First-principles data

With r²SCAN, we obtain for TiP2 in I4/mcm an electrons per atom (filled shells, Ti 3d) of 2.9, a band centre from the Fermi level (filled shells, Ti 3d) of -2.46 eV, an electrons per atom (filled shells, P 3p) of 3.6 and a band centre from the Fermi level (filled shells, P 3p) of -3.72 eV. Calculations on Cl4CsO2Re in P21/c, No. 14 with r²SCAN yield an elastic constant (C11) of 14.9 GPa, an elastic constant (C12) of 7.6 GPa, an elastic constant (C13) of 5.9 GPa, an elastic constant (C22) of 12.8 GPa, an elastic constant (C23) of 6.0 GPa and an elastic constant (C33) of 15.4 GPa.